Calculated properties

Q: What does PBEsol give for a (100) film of Ti2WB2 (about 9 Å thick (on the ordered crystal's own axes), with Sc for the outermost Ti)?
A: The mean distance to the nearest neighbour is 2.080 Å, the height between the outermost atoms is 8.380 Å and the distance from a replaced site to the nearest atom of the rest of the film is 2.388 Å.

Task: estimate the r2SCAN result for a (11-20)-oriented rhombohedral Ni2MoSi3 surface (R3m, #160) (5.6 Å thin film).
Answer: mean distance to the nearest neighbour 2.299 Å, distance between the film's outermost nuclei 3.977 Å and shortest distance between two atoms 2.239 Å

Q: What does r2SCAN give for the (11-20) surface of WMo2Ru3 (P-6m2) (6.9 Å film)?
A: The mean distance to the nearest neighbour is 2.590 Å, the distance between the film's outermost nuclei is 5.299 Å and the shortest distance between two atoms is 2.542 Å.

Task: estimate the r2SCAN result for a (11-20)-oriented rhombohedral BiCa2Sb surface (R3m, #160) (9.8 Å thin film).
Answer: mean distance to the nearest neighbour 3.083 Å, distance between the film's outermost nuclei 7.632 Å and shortest distance between two atoms 2.994 Å

Q: What does r2SCAN give for the (100) surface of SrB2C2 (P4/mbm) (8.1 Å film)?
A: The mean distance to the nearest neighbour is 1.721 Å, the distance between the film's outermost nuclei is 7.039 Å and the shortest distance between two atoms is 1.421 Å.

Q: What does PBEsol give for a (110)-oriented tetragonal Au3Ni surface (P4/mmm, #123) (4.1 Å thin film)?
A: The mean distance to the nearest neighbour is 2.608 Å, the distance between the film's outermost nuclei is 2.124 Å and the shortest distance between two atoms is 2.530 Å.

Q: What does r2SCAN give for a (11-20)-oriented trigonal ZrHfCN surface (P3m1, #156) (8.0 Å thin film)?
A: The mean distance to the nearest neighbour is 2.178 Å, the distance between the film's outermost nuclei is 6.430 Å and the shortest distance between two atoms is 2.055 Å.

Task: estimate the r²SCAN+rVV10 result for a sheet of TlI-type thallium(I) bromide (layer number N = 1).
Answer: mean distance to the nearest neighbour 3.072 Å, height between the outermost atoms 3.508 Å and lattice constant a 4.601 Å

Task: estimate the r2SCAN result for a (10-10)-oriented hexagonal Rh2Cr surface (P-62m, #189) (12.2 Å thin film) (remark: doubtful).
Answer: mean distance to the nearest neighbour 2.526 Å, distance between the film's outermost nuclei 10.59 Å and shortest distance between two atoms 2.485 Å

Q: What does r2SCAN give for a (101)-oriented tetragonal Sn4Cu surface (P4/nbm, #125) (6.4 Å thin film)?
A: The mean distance to the nearest neighbour is 2.639 Å, the distance between the film's outermost nuclei is 5.815 Å and the shortest distance between two atoms is 2.592 Å.

Q: What does r2SCAN give for a (010)-oriented monoclinic Ni2PdGe2 surface (Pm, #6) (5.5 Å thin film)?
A: The mean distance to the nearest neighbour is 2.372 Å, the distance between the film's outermost nuclei is 4.286 Å and the shortest distance between two atoms is 2.321 Å.

Q: What does PBEsol give for a (001)-oriented monoclinic CuNi surface (C2/m, #12) (3.8 Å thin film)?
A: The mean distance to the nearest neighbour is 2.421 Å, the distance between the film's outermost nuclei is 2.215 Å and the shortest distance between two atoms is 2.398 Å.

Task: estimate the HSE06 result for a (001)-oriented monoclinic BaSiSe3 surface (C2/m, #12) (21.3 Å thin film).
Answer: mean distance to the nearest neighbour 2.458 Å, distance between the film's outermost nuclei 19.01 Å and shortest distance between two atoms 2.203 Å

Task: estimate the r2SCAN result for a (100)-oriented monoclinic Al3Ag5 surface (C2/m, #12) (4.6 Å thin film).
Answer: mean distance to the nearest neighbour 2.673 Å, distance between the film's outermost nuclei 4.162 Å and shortest distance between two atoms 2.656 Å

Task: estimate the PBEsol result for a (001)-oriented monoclinic BaTeSe2 surface (C2/c, #15) (3.6 Å thin film).
Answer: mean distance to the nearest neighbour 2.713 Å, distance between the film's outermost nuclei 2.628 Å and shortest distance between two atoms 2.545 Å

Q: What does HSE06 give for a (100)-oriented orthorhombic AlSiP3 surface (Pnma, #62) (11.7 Å thin film)?
A: The mean distance to the nearest neighbour is 2.241 Å, the distance between the film's outermost nuclei is 10.69 Å and the shortest distance between two atoms is 2.165 Å.

Task: estimate the r2SCAN result for a (10-10)-oriented trigonal Zn4Au3Rh2 surface (P-3m1, #164) (11.1 Å thin film).
Answer: mean distance to the nearest neighbour 2.556 Å, distance between the film's outermost nuclei 9.977 Å and shortest distance between two atoms 2.452 Å

Q: What does r2SCAN give for the (100) surface of BaNi3Ga2 (P-1) (8.2 Å film)?
A: The mean distance to the nearest neighbour is 2.485 Å, the distance between the film's outermost nuclei is 7.250 Å and the shortest distance between two atoms is 2.314 Å.

Q: What does HSE06 give for a (100)-oriented tetragonal magnesium telluride surface (P42/mnm, #136) (7.8 Å thin film)?
A: The mean distance to the nearest neighbour is 2.760 Å, the distance between the film's outermost nuclei is 3.721 Å and the shortest distance between two atoms is 2.760 Å.

Task: estimate the r2SCAN result for the (10-10) surface of Ta2C (P-31m) (17.1 Å film).
Answer: mean distance to the nearest neighbour 2.147 Å, distance between the film's outermost nuclei 15.41 Å and shortest distance between two atoms 2.064 Å

Task: estimate the PBEsol result for a (100)-oriented orthorhombic ZrSbSe surface (Immm, #71) (5.6 Å thin film).
Answer: mean distance to the nearest neighbour 2.687 Å, distance between the film's outermost nuclei 4.434 Å and shortest distance between two atoms 2.529 Å

Task: estimate the r2SCAN result for a (11-20)-oriented 15R-zinc sulphide surface (R3m, #160) (3.8 Å thin film).
Answer: mean distance to the nearest neighbour 2.242 Å, distance between the film's outermost nuclei 2.209 Å and shortest distance between two atoms 2.240 Å

Task: estimate the r2SCAN result for the (110) surface of Hf2CuGa (Fm-3m) (9.2 Å film).
Answer: mean distance to the nearest neighbour 2.751 Å, distance between the film's outermost nuclei 7.695 Å and shortest distance between two atoms 2.673 Å

Task: estimate the HSE06 result for a (100)-oriented tetragonal SnCs2Cl4Br2 surface (I4/mmm, #139) (7.5 Å thin film).
Answer: mean distance to the nearest neighbour 2.757 Å, distance between the film's outermost nuclei 7.109 Å and shortest distance between two atoms 2.427 Å